Task: estimate the RPBE ΔSCF on r2SCAN+rVV10 geometries result for a C atom (in C8H21HfO4; bonded to 2 H, O and C; C-O 1.41 Å, C-C 1.52 Å; one of 3 alike) of reacted Hf(OEt)4 (turned into C8H21HfO4 (with H from the slab, on Ru)) on Ru(0001) surface with a monolayer of hydrogen adsorbed at fcc hollow sites (θ = 0.63 nm⁻²) (remark: not checked against measurements; other products may be lower).
Answer: core-level C 1s binding-energy shift (relative to C bonded to 2 H, O and C in gaseous Hf(OEt)4, after adding the adsorbate-free surface's work function) -0.89 eV

Q: What does PBEsol ΔSCF on r2SCAN+rVV10 geometries give for an Al atom (in C2H6Al; bonded to 2 C, and to N and Ti of the surface) of the adsorbed product of the step AlMe3 → AlMe2* + Me* on clean (100)-oriented TiN surface (θ = 0.86 nm⁻²) (remark: its lab check passed, but had no case like this; the program warned about the relaxation's electronic state; its calibration, in a metal, may not carry over; the product may have lower forms)?
A: The core-level Al 2p3/2 binding energy (from the Fermi level, calibrated to one measured line) is 72.58 eV.

Q: What does r2SCAN+rVV10 give for the reaction O-H* + ZrCp(NMe2)3 → O-Zr(C5H5)(NMe2)2* + HNMe2 (first ligand exchange) on amorphous InGaZnO4 with a surface OH density of 6.9 nm⁻² (1.16 nm² surface cell) (remark: not checked against measurements; one patch of a glass that a learned potential made)?
A: The adsorption energy before reaction (negative if bound) is -2.64 eV, the reaction energy (from the separated reactants to the separated products) is -1.61 eV, the reaction energy (from the separated reactants to the separated products, at the best site found) is -2.65 eV, the reaction energy (from the separated reactants to the adsorbed products, before desorption) is -2.16 eV and the desorption energy of the gaseous product is 0.55 eV.

Q: What does r²SCAN give for an O atom (bonded to 4 In; 3.16 Å from the defect) at an O vacancy (charge 0; the missing O was bonded to 3 In and 1 Ga; nearest metals Ga at 1.6 Å, In at 2.0 Å, In at 2.3 Å, In at 2.7 Å and Ga at 3.4 Å) in amorphous InGaO_x (In/Ga = 3/1) (remark: such values missed their lab check; a learned potential made the glass; it may ionize in a larger cell)?
A: The quadrupole coupling C_Q of ¹⁷O is -2.58 MHz and the field-gradient asymmetry η is 0.55.

Q: What does r2SCAN+rVV10 give for La-doped polar orthorhombic ZrO2 (Pca2₁) with La on 6.25% of cation sites and charge-compensating vacancies on 1.56% of O sites (εxx = εyy = -2% referred to the polar phase's (111) plane, this phase's own lowest-energy orientation, one SQS realization, Zr30La2O63)?
A: The mean Bader charge of La is 2.14 e, the mean Bader charge of Zr is 2.68 e and the mean Bader charge of O is -1.34 e.

Task: estimate the r²SCAN result for an H on metal at an O vacancy holding two H (charge 0) in amorphous GaZnO_x (Ga/Zn = 1/5) (remark: such values missed their lab check, which had only other elements; a learned potential made the glass; most sites include a lasting rearrangement of the glass).
Answer: size of the quadrupole coupling C_Q of ²H (mean over 16 sites) 0.061 MHz, size of the quadrupole coupling C_Q of ²H (lowest of 16 sites) 0.039 MHz, size of the quadrupole coupling C_Q of ²H (highest of 16 sites) 0.090 MHz, scatter (1σ) of the size of the quadrupole coupling C_Q of ²H (over 16 sites) 0.016 MHz, size of the quadrupole coupling C_Q of ²H (mean over the 6 sites where it's bonded to 1 Ga and 1 Zn) 0.068 MHz and size of the quadrupole coupling C_Q of ²H (mean over the 6 sites where it's bonded to 2 Zn) 0.063 MHz

Task: estimate the rev-vdW-DF2 result for Rh(hfac)(CO)2 adsorbed on Rh(211) precovered with 5.6 O per nm² (1.78 nm² cell, hfac: hexafluoroacetylacetonate) (remark: this method missed its lab check on clean surfaces).
Answer: adsorption energy (negative if bound) -2.13 eV

Q: What does r2SCAN ΔSCF give for F on O's site next to La on Hf's site in HfZrO4 (space group Pc) (polar orthorhombic phase, Hf and Zr in alternate (001) planes, charge -2, on the O site with 2 Zr at 2.04 to 2.16 Å and 1 Hf at 2.13 Å, atom: Zr with 6 O at 2.10 to 2.54 Å and 1 F at 2.17 Å, 2.2 Å from the defect) (remark: such values missed their lab check, which had only other elements)?
A: The core-level Zr 3d binding-energy shift (relative to the perfect crystal) is -1.96 eV, the initial-state part of the Zr 3d shift (relative to the perfect crystal) is -1.04 eV and the final-state (screening) part of the Zr 3d shift (relative to the perfect crystal) is -0.92 eV.